compound	system	method	remark	log10 of the reactive sticking coefficient at 300 °C, neglecting site blocking by the layer
reaction RuCp2* → Ru(cyclo[CCHCHCHCH])(Cp)* + H* on Ru(0001) precovered with 7.5 CO per nm²	periodic surface cell of 1.59 square nanometres	harmonic transition-state theory on RPBE//rev-vdW-DF2	any barrier to entering the layer is left out; may be too fast, as any rise to the separated fragments isn't counted	-17.8
loss of one N atom from adsorbed HCN to the Ir(111) surface, leaving CH* and N*, at a nitrogen precoverage of 3.9 atoms per nm²	periodic surface cell of 1.03 square nanometres	harmonic transition-state theory on RPBE//rev-vdW-DF2	the barrier may be too high, as the path starts above the reactants' lowest state; the layer rearranges into a higher form than its reference, and a lower one may exist; any barrier to entering the layer is left out	-13.2